{"compound": "free-standing (110) slab of polar orthorhombic (Pca21) HfO2 with 8 cation layers", "system": "polar axis c, at +3% biaxial strain, bare", "method": "r²SCAN+rVV10", "remark": "this method missed its lab check", "cation layer 1–2 spacing change vs. bulk (layer 1 at surface, avg. of both sides) [%]": -20.3, "cation layer 2–3 spacing change vs. bulk (layer 1 at surface, avg. of both sides) [%]": 9.3, "cation layer 3–4 spacing change vs. bulk (layer 1 at surface, avg. of both sides) [%]": -7.0, "cation layer 4–5 spacing change vs. bulk (layer 1 at surface, avg. of both sides) [%]": 4.3}
{"compound": "a free-standing (110) film of 8 cation layers cut from monoclinic (P21/c) Hf0.5Zr0.5O2", "system": "Hf and Zr in alternate planes, 2×1 cell, bare", "method": "r²SCAN+rVV10", "remark": "this method missed its lab check", "bulk-referenced out-of-plane strain between cation planes 1 and 2 (labeled from the higher-vacuum-level side) [%]": -16.7, "bulk-referenced out-of-plane strain between cation planes 2 and 3 (labeled from the higher-vacuum-level side) [%]": 7.4, "bulk-referenced out-of-plane strain between cation planes 3 and 4 (labeled from the higher-vacuum-level side) [%]": -5.3, "bulk-referenced out-of-plane strain between cation planes 4 and 5 (labeled from the higher-vacuum-level side) [%]": 3.1, "bulk-referenced out-of-plane strain between cation planes 5 and 6 (labeled from the higher-vacuum-level side) [%]": -5.3, "bulk-referenced out-of-plane strain between cation planes 6 and 7 (labeled from the higher-vacuum-level side) [%]": 7.3}
{"compound": "freestanding (001)-oriented rutile TiO2 (P42/mnm) film 10 cation layers thick", "system": "2×2 cell, with 8 H2O taken up on each face per 84 Å² cell", "method": "r²SCAN+rVV10", "remark": "not checked against measurements", "cation layer 1–2 spacing change vs. bulk (layer 1 at surface, avg. of both sides) [%]": -3.4, "cation layer 2–3 spacing change vs. bulk (layer 1 at surface, avg. of both sides) [%]": 3.4, "cation layer 3–4 spacing change vs. bulk (layer 1 at surface, avg. of both sides) [%]": -2.7, "cation layer 4–5 spacing change vs. bulk (layer 1 at surface, avg. of both sides) [%]": 2.7, "cation layer 5–6 spacing change vs. bulk (layer 1 at surface, avg. of both sides) [%]": -2.5}
{"compound": "freestanding (100)-oriented rutile SnO2 (P42/mnm) film 6 cation layers thick", "system": "2×1 cell, with 1 NH3 taken up on each face per 30 Å² cell", "method": "r²SCAN+rVV10", "remark": "not checked against measurements", "cation layer 1–2 spacing change vs. bulk (layer 1 at surface, avg. of both sides) [%]": 1.2, "cation layer 2–3 spacing change vs. bulk (layer 1 at surface, avg. of both sides) [%]": 0.0, "cation layer 3–4 spacing change vs. bulk (layer 1 at surface, avg. of both sides) [%]": -0.1}